Simulation summary

Q: What does PBEsol (partly with r2SCAN force constants) + T-matrix and Boltzmann transport give for the P_Si defect in 3C-SiC (charge +1, defect conc. 1E20 cm-3, w/o free-carrier scattering) (remark: the same calculation in r2SCAN missed its lab check on dopants that give free carriers; the defect's scattering is probably a little low)?
A: The reduction in lattice thermal conductivity at room temperature is 5.1 % and the thermal resistivity increment ΔW (300 K) is 0.11 m K/kW.

Q: What does r2SCAN + T-matrix and Boltzmann transport give for the Se_C defect in cubic diamond (C) (charge +2, defect conc. 1E20 cm-3, w/o free-carrier scattering) (remark: this method missed its lab check on dopants that give free carriers)?
A: The reduction in lattice thermal conductivity at room temperature is 75 % and the thermal resistivity increment ΔW (300 K) is 1.3 m K/kW.

Task: estimate the r2SCAN + T-matrix and Boltzmann transport result for the Mo_Al defect in α-Al2O3 [R-3c] (charge state +3, free-carrier scattering neglected, defect concentration 1 × 10²⁰ cm⁻³, directionally averaged) (remark: this method missed its lab check on dopants that give free carriers; the defect's scattering is probably a little low; may not be converged in the phonon mesh).
Answer: reduction in lattice thermal conductivity at room temperature 34 % and thermal resistivity increment ΔW (300 K) 13 m K/kW

Q: What does HSE06 (partly with r2SCAN force constants) + T-matrix and Boltzmann transport give for the C_O defect in MgO [Fm-3m] (charge q = 0, 2S = 2, n_def = 1×10²⁰ cm⁻³) (remark: the same calculation in r2SCAN missed its lab check; leaves out scattering by the defect's spin or reorientation; the change in the bonds probably reaches beyond the atoms calculated)?
A: The reduction in lattice thermal conductivity at room temperature is 16 % and the thermal resistivity increment ΔW (300 K) is 3.5 m K/kW.

Task: estimate the r2SCAN + T-matrix and Boltzmann transport result for the Cu_i defect in diamond-cubic Ge (charge +1, defect conc. 1E20 cm-3, w/o free-carrier scattering) (remark: this method missed its lab check on dopants that give free carriers; rough, as an atom is too loosely held to be harmonic).
Answer: reduction in lattice thermal conductivity at room temperature 28 % and thermal resistivity increment ΔW (300 K) 6.3 m K/kW

Q: What does PBEsol (partly with r2SCAN force constants) + T-matrix and Boltzmann transport give for the Zn_Ga defect in wurtzite GaN (charge state -1, free-carrier scattering neglected, defect concentration 1 × 10²⁰ cm⁻³, directionally averaged) (remark: the same calculation in r2SCAN missed its lab check on dopants that give free carriers; the defect's scattering is probably a little low)?
A: The reduction in lattice thermal conductivity at room temperature is 21 % and the thermal resistivity increment ΔW (300 K) is 1.2 m K/kW.

Q: What does r2SCAN + T-matrix and Boltzmann transport give for the Fe_Ga defect in monoclinic Ga2O3 (1 × 10²⁰ neutral defects per cm³ on octahedral gallium sites, 5 unpaired spins each, mean over crystal directions) (remark: this method missed its lab check; leaves out scattering by the defect's spin or reorientation; the change in the bonds probably reaches beyond the atoms calculated; probably a little high, from the phonon mesh)?
A: The reduction in lattice thermal conductivity at room temperature is 0.61 % and the thermal resistivity increment ΔW (300 K) is 0.33 m K/kW.

Q: What does r2SCAN + T-matrix and Boltzmann transport give for the Cd_Zn defect in B4 ZnO (uncharged defects at 1E20/cm3, mean over crystal directions) (remark: this method missed its lab check)?
A: The reduction in lattice thermal conductivity at room temperature is 30 % and the thermal resistivity increment ΔW (300 K) is 8.8 m K/kW.

Q: What does r2SCAN + T-matrix and Boltzmann transport give for interstitial Cu in BN [F-43m] (charge -1, no free-carrier scattering, 1e20 defects/cm³) (remark: this method missed its lab check on dopants that give free carriers; the defect's scattering is probably a little low)?
A: The reduction in lattice thermal conductivity at room temperature is 70 % and the thermal resistivity increment ΔW (300 K) is 2.8 m K/kW.

Q: What does r2SCAN + T-matrix and Boltzmann transport give for the Y_Ge defect in rutile GeO2 [P42/mnm] (charge state -1, free-carrier scattering neglected, defect concentration 1 × 10²⁰ cm⁻³, directionally averaged) (remark: this method missed its lab check on dopants that give free carriers; the defect's scattering is probably a little low; rough, as an atom is too loosely held to be harmonic)?
A: The reduction in lattice thermal conductivity at room temperature is 25 % and the thermal resistivity increment ΔW (300 K) is 6.1 m K/kW.

Q: What does HSE06 (partly with r2SCAN force constants) + T-matrix and Boltzmann transport give for the Mg_Sn defect in rutile SnO2 (charge state -2, free-carrier scattering neglected, defect concentration 1 × 10²⁰ cm⁻³, directionally averaged) (remark: the same calculation in r2SCAN missed its lab check on dopants that give free carriers; the defect's scattering is probably a little low)?
A: The reduction in lattice thermal conductivity at room temperature is 20 % and the thermal resistivity increment ΔW (300 K) is 5.3 m K/kW.

Task: estimate the PBEsol (partly with r2SCAN force constants) + T-matrix and Boltzmann transport result for the Be_Zn defect in ZnInGaO4 [R3m] (ordered structural model, uncharged defects at 1 × 10²⁶ m⁻³, orientation-averaged) (remark: the same calculation in r2SCAN missed its lab check; the real, disordered material conducts heat much less well; probably a little high, from the phonon mesh).
Answer: reduction in lattice thermal conductivity at room temperature 9.4 % and thermal resistivity increment ΔW (300 K) 4.5 m K/kW

Task: estimate the HSE06 (partly with r2SCAN force constants) + T-matrix and Boltzmann transport result for the Mo_B defect in zinc-blende BP (charge -1, defect conc. 1E20 cm-3, w/o free-carrier scattering) (remark: the same calculation in r2SCAN missed its lab check on dopants that give free carriers; from a small supercell, whose images affect the defect strongly).
Answer: reduction in lattice thermal conductivity at room temperature 73 % and thermal resistivity increment ΔW (300 K) 5.0 m K/kW

Q: What does PBEsol (partly with r2SCAN force constants) + T-matrix and Boltzmann transport give for the Pb_Al defect in wurtzite AlN [P63mc] (charge state +1, free-carrier scattering neglected, defect concentration 1 × 10²⁰ cm⁻³, directionally averaged) (remark: the same calculation in r2SCAN missed its lab check on dopants that give free carriers; the defect's scattering is probably a little low; from a small supercell, whose images affect the defect strongly)?
A: The reduction in lattice thermal conductivity at room temperature is 66 % and the thermal resistivity increment ΔW (300 K) is 6.1 m K/kW.

Q: What does HSE06 (partly with r2SCAN force constants) + T-matrix and Boltzmann transport give for the As_Al defect in zinc-blende AlSb (uncharged defects, concentration 1×10^20 cm^-3) (remark: the same calculation in r2SCAN missed its lab check; from a small supercell, whose images affect the defect strongly)?
A: The reduction in lattice thermal conductivity at room temperature is 70 % and the thermal resistivity increment ΔW (300 K) is 34 m K/kW.

Task: estimate the r2SCAN + T-matrix and Boltzmann transport result for the Ti_Hf defect in monoclinic HfO2 (uncharged defects at 1E20/cm3, mean over crystal directions) (remark: this method missed its lab check; the host's anharmonic force constants fit less well than usual).
Answer: reduction in lattice thermal conductivity at room temperature 6.8 % and thermal resistivity increment ΔW (300 K) 5.6 m K/kW

Q: What does HSE06 (partly with r2SCAN force constants) + T-matrix and Boltzmann transport give for the Mg_i defect in ZB InP (charge +2, defect conc. 1E20 cm-3, w/o free-carrier scattering) (remark: the same calculation in r2SCAN missed its lab check on dopants that give free carriers; the defect's scattering is probably a little low)?
A: The reduction in lattice thermal conductivity at room temperature is 53 % and the thermal resistivity increment ΔW (300 K) is 16 m K/kW.

Task: estimate the PBEsol (partly with r2SCAN force constants) + T-matrix and Boltzmann transport result for the Au_In defect in bixbyite In2O3 [Ia-3] (indium site of S6 point symmetry, charge q = +2, scattering from mobile carriers omitted, [defect] = 1 × 10²⁶ m⁻³) (remark: the same calculation in r2SCAN missed its lab check on dopants that give free carriers; the defect's scattering is probably a little low).
Answer: reduction in lattice thermal conductivity at room temperature 9.4 % and thermal resistivity increment ΔW (300 K) 8.1 m K/kW

Q: What does r2SCAN + T-matrix and Boltzmann transport give for the Ge_Ga defect in zinc-blende GaAs (charge +1, defect conc. 1E20 cm-3, w/o free-carrier scattering) (remark: this method missed its lab check on dopants that give free carriers; the defect's scattering is probably a little low)?
A: The reduction in lattice thermal conductivity at room temperature is 5.7 % and the thermal resistivity increment ΔW (300 K) is 1.4 m K/kW.

Q: What does PBEsol (partly with r2SCAN force constants) + T-matrix and Boltzmann transport give for As on N's site in beta-Si3N4 [P63/m] (6h N site, charge +2, As relaxed off the site, like an interstitial beside a vacancy, no free-carrier scattering, 1e20 defects/cm³, averaged over directions) (remark: the same calculation in r2SCAN missed its lab check on dopants that give free carriers; the defect's scattering is probably a little low; this method makes the pure crystal's conductivity far too high; a defect's relative effect may be much too large)?
A: The reduction in lattice thermal conductivity at room temperature is 71 %.

Q: What does r2SCAN + T-matrix and Boltzmann transport give for the C_Si defect in diamond cubic Si [Fd-3m] (uncharged defects, concentration 1×10^20 cm^-3) (remark: this method missed its lab check)?
A: The reduction in lattice thermal conductivity at room temperature is 27 % and the thermal resistivity increment ΔW (300 K) is 2.3 m K/kW.

Q: What does PBEsol (partly with r2SCAN force constants) + T-matrix and Boltzmann transport give for the B_P defect in zinc-blende GaP (charge -2, defect conc. 1E20 cm-3, w/o free-carrier scattering) (remark: the same calculation in r2SCAN missed its lab check on dopants that give free carriers; the defect's scattering is probably a little low)?
A: The reduction in lattice thermal conductivity at room temperature is 24 % and the thermal resistivity increment ΔW (300 K) is 3.3 m K/kW.